First-principles data

| Formula | Space group | Case | Functional | Remark | Result |
|---|---|---|---|---|---|
| GaNi2Na | P6_3/mmc | - | HISS | - | density of states within about 0.2 eV of the Fermi level 0.246 states/eV per atom |
| HfTa2S2Se4 | P3m1 | - | r2SCAN+D3(BJ) | - | density of states within about 0.2 eV of the Fermi level 0.577 states/eV per atom |
| Al5NiCo4 | P4/mmm | - | MS1 | - | density of states within about 0.2 eV of the Fermi level 0.465 states/eV per atom |
| Fe5Al3 | Cmmm | - | DFT-PBEsol | - | density of states within about 0.2 eV of the Fermi level 0.967 states/eV per atom; spin polarisation near the Fermi level -32.79 %; largest spin moment on one atom 2.007 μB |
| Ag4Ge | P4/nbm | - | DFT-r2SCAN | doubtful | density of states within about 0.2 eV of the Fermi level 0.328 states/eV per atom |
| Sn2Ir2Mg | P-3m1 | - | HSE12s | - | density of states within about 0.2 eV of the Fermi level 0.317 states/eV per atom |
| Ga5N2PAs2 | R3m | -0.8% biaxial strain in the (0001) plane | DFT-PBEsol | - | density of states within about 0.2 eV of the Fermi level 0.056 states/eV per atom; energy relative to the unstrained cell 1.320 meV/atom; mean in-plane stress, positive in tension -1.551 GPa |
| Co4NiRu | C2/m | - | BEEF-vdW | - | density of states within about 0.2 eV of the Fermi level 1.458 states/eV per atom; spin polarisation near the Fermi level -55.33 %; largest spin moment on one atom 1.832 μB |